{"formula": "orthorhombic RuB2", "case": "substitutional tungsten on the ruthenium site (W_Ru), sublattice concentration 1/8", "xc": "DFT-r2SCAN", "substitutional energy [eV]": -0.16}
{"formula": "SrHf7C8", "sg": "#69", "case": "near pair", "xc": "DFT (LDA)", "remark": "doubtful: it includes the strain energy of another functional's geometry", "defect–defect interaction energy (negative if attractive) [eV]": -0.393}
{"formula": "WSnS3Te", "sg": "#44", "xc": "MVS", "electronic density of states near the Fermi level (within about 0.4 eV) [states/eV per atom]": 0.334}
{"formula": "YB6", "sg": "#221", "case": "substitutional nitrogen on the boron site (N_B), sublattice concentration 1/48", "xc": "PET-MAD-S 1.6 (machine-learned potential)", "substitutional energy [eV]": 2.22}
{"formula": "YAu2In", "case": "(11-20) thin film, ca. 9 Å thick, in the ordered crystal's own setting, outermost Au sites occupied by Pt", "xc": "BEEF-vdW", "electron work function [eV]": 4.09}
{"formula": "Sc2RhPd", "sg": "#123", "case": "(110) surface plane, 6.8 Å thick film", "xc": "vdW-DF-cx", "remark": "doubtful: it includes the strain energy of another functional's geometry", "surface formation energy [J m-2]": 1.75}
{"formula": "Ca2Hf3O8", "sg": "#12", "case": "(100) surface plane, 5.2 Å thick film", "xc": "DFT-r2SCAN", "mean nearest-neighbour distance [Å]": 2.072, "vertical distance between the film's topmost and bottommost nuclei [Å]": 3.889, "minimum distance between any two atoms [Å]": 2.053}
{"formula": "Zr2Hf4SeS", "sg": "Amm2", "xc": "mBEEF", "E_f [eV atom⁻¹]": -0.71}
{"formula": "La5Ir2Zn5", "sg": "C2/m", "case": "(100) surface, 11.5 Å film", "xc": "DFT-PBEsol", "electronic density of states near the Fermi level (within about 0.2 eV) [states/eV per atom]": 0.866}
{"formula": "SrSbO2Cl", "sg": "#63", "case": "(100) surface plane, 8.5 Å thick film", "xc": "DFT-HSE06", "calculated electronic band gap [eV]": 2.80}
{"formula": "Mo3WSb6", "sg": "#8", "xc": "DFT-PBEsol", "mean atomic volume [Å^3/atom]": 20.7}
{"formula": "Cd4ZnSeTe4", "sg": "#8", "case": "neutral tellurium-site vacancy (V_Te) (site 2 of 4), supercell of 30 atoms", "xc": "DD-r²SCANH", "calculated largest Eg near the Fermi energy [eV]": 2.067, "calculated electronic gap between occupied and empty levels [eV]": 2.067}